Simulation summary

[PBEsol] CdInAlO4 in R3m, under +1.5% of biaxial strain in the (0001) plane (on the ordered crystal's own axes): unit-cell parameter a = 3.370 angstrom, length of lattice vector c = 26.64 angstrom
[PBE] ScSnSe2I in I-4m2, Al substituting for Sn, 1 in 5: unit-cell parameter a = 4.455 angstrom, length of lattice vector c = 16.62 angstrom, avg. dopant–NN distance (6 neighbors) = 2.780 angstrom, lattice volume change on a per-atom basis = -3.633 %
[PBE] HfTa3Si4 in Pmm2: unit-cell parameter a = 3.372 angstrom, cell length b = 7.995 angstrom, length of lattice vector c = 4.910 angstrom, calculated density = 10.46 g/cc, average nearest-neighbor distance ⟨d_NN⟩ = 2.672 angstrom, avg. distance from Hf to its 12 NNs = 2.923 angstrom
[PBEsol] ordered Ga0.5Al0.5P in P3m1, Sn on the P site (next to 3 Al and 1 Ga), 1 in 18: unit-cell parameter a = 3.862 angstrom, length of lattice vector c = 6.409 angstrom, avg. dopant–NN distance (4 neighbors) = 2.571 angstrom, lattice volume change on a per-atom basis = 2.035 %
[r2SCAN] Ba2HfZrO6 in P4/mmm: unit-cell parameter a = 4.184 angstrom, length of lattice vector c = 8.371 angstrom
[PBE] Cu2InAlO4 in C2/m: unit-cell parameter a = 11.69 angstrom, cell length b = 3.095 angstrom, length of lattice vector c = 5.480 angstrom, calculated density = 5.634 g/cc, average nearest-neighbor distance ⟨d_NN⟩ = 1.919 angstrom, angle β between the conventional lattice vectors a and c = 98.24 deg
[rev-vdW-DF2] CuSnO2 in P4mm: unit-cell parameter a = 3.824 angstrom, length of lattice vector c = 4.400 angstrom, calculated density = 5.530 g/cc, average nearest-neighbor distance ⟨d_NN⟩ = 2.024 angstrom, mean spacing of neighbouring layers = 4.400 angstrom
[PBE] ZnSiCS in R3m: unit-cell parameter a = 3.500 angstrom, length of lattice vector c = 18.79 angstrom
[PBE] ScCu2InO4 in P-3m1, Mg on the Cu site, 25% Mg: unit-cell parameter a = 3.297 angstrom, length of lattice vector c = 11.72 angstrom, avg. dopant–NN distance (2 neighbors) = 1.975 angstrom, lattice volume change on a per-atom basis = 1.894 %
[PBEsol] ordered PbS0.5Se0.5 in P4mm: unit-cell parameter a = 4.248 angstrom, length of lattice vector c = 6.003 angstrom, calculated density = 8.053 g/cc, average nearest-neighbor distance ⟨d_NN⟩ = 2.992 angstrom, shortest interatomic distance = 2.987 angstrom
[PBE] Y2Sc2AlN5 in Cm, Pb substituting for Sc (site 1 of 2), 10% Pb: unit-cell parameter a = 10.83 angstrom, cell length b = 3.271 angstrom, length of lattice vector c = 8.083 angstrom, avg. dopant–NN distance (6 neighbors) = 2.488 angstrom, lattice volume change on a per-atom basis = 1.432 %
[PBE] SiO2, (001)-oriented slab, about 9 Å thick: unit-cell parameter a = 7.201 angstrom, cell length b = 7.201 angstrom, average nearest-neighbor distance ⟨d_NN⟩ = 1.606 angstrom, separation of the outermost nuclei along the surface normal = 8.113 angstrom
[PBEsol] AuLiGa in F-43m, Cu on the Li site, 25% Cu: unit-cell parameter a = 5.984 angstrom, avg. dopant–NN distance (4 neighbors) = 2.574 angstrom, lattice volume change on a per-atom basis = -1.274 %
[PBEsol] SnGeSiN4 in I2_12_12_1, Ce on the Sn site, 1 in 4: unit-cell parameter a = 6.970 angstrom, cell length b = 6.420 angstrom, length of lattice vector c = 7.289 angstrom, avg. dopant–NN distance (4 neighbors) = 2.210 angstrom
[PBEsol] Co3NiSi8 in Pm-3m: unit-cell parameter a = 5.322 angstrom
[PBEsol] ordered W0.5Mo0.5N in P3m1: unit-cell parameter a = 2.836 angstrom, length of lattice vector c = 11.41 angstrom